At the r2SCAN+rVV10 level, an S atom (bonded to O and Hf of the surface) of adsorbed atomic S on surface-hydroxylated m-HfO2(-111) (2.3 OH_t and 2.3 OH_br per nm²) (adsorbate coverage of 0.76 per nm²) (remark: a bond of the surface opens) shows a length of the S-O bond to the substrate of 1.73 Å, a length of the S-Hf bond to the substrate of 2.59 Å and a vertical position with respect to the top non-H surface atom prior to adsorption of 0.2 Å.
At the PBEsol at r2SCAN's lattice level, S on O's site in bixbyite In2O3 (space group Ia-3) (charge +2, C1 symmetry) shows a S–O bond length at the defect of 1.683 Å.